Simulation summary

1. Zr2MnFe3 (space group No. 194): r2SCAN compression modulus 128 GPa
2. Ta2Rh5Ga (space group No. 55): r2SCAN compression modulus 260 GPa